amorphous InGaZnO4 of low density (4.75 g/cm³), O atom (bonded to 1 In, 1 Ga and 2 Zn; 3.98 Å from the defect) at interstitial H (charge -1; as a hydroxyl; nearest metals Ga at 2.4 Å, Zn at 2.6 Å, In at 2.6 Å, Ga at 3.0 Å and Ga at 3.1 Å)
functional: DFT-r2SCAN
remark: such values missed their lab check; a learned potential made the glass; metals trap two of the electrons, and in HSE06 such forms are almost never as stable as charge +1; includes a lasting rearrangement of the glass; the sign means little, as η is near 1
¹⁷O quadrupole coupling constant (C_Q): 1.75 MHz
EFG tensor asymmetry: 0.95